Simulation summary

harmonic transition-state theory on rev-vdW-DF2 predicts that the loss of one H atom from adsorbed Si2H6 to the Mo(110) surface, leaving SiH3SiH2* and H*, at an oxygen precoverage of 10.7 atoms per nm² (1.12 nm² cell) (remark: this method missed its lab check on clean surfaces' barriers; the layer rearranges into a lower form than its reference; the layer rearranges into a higher form than its reference, and a lower one may exist; an adsorbed state may be short-lived; the layer has a lower arrangement that the search missed; the barrier may be too low, as DFT didn't follow the whole path) has a log10 of the backward rate constant in s⁻¹ (300 °C, per site at unit coverages) of 0.1. harmonic transition-state theory on optB88-vdW//rev-vdW-DF2 gives the surface step RuF2* + H* → RuF* + HF* on the (0001) face of ruthenium (remark: the same calculation in rev-vdW-DF2 missed its lab check on barriers; a lower path, on which other bonds change too, may exist; a lower minimum than the products' lies just after the saddle) a log10 of the backward rate constant in s⁻¹ (300 °C, per site at unit coverages) of 6.6.